Formula	Space group	Functional	Remark	Energy relative to the WC type structure [meV/atom]
Mo1 P1	Fm-3m, no. 225	TPSS	doubtful: it includes the strain energy of another functional's geometry	700.6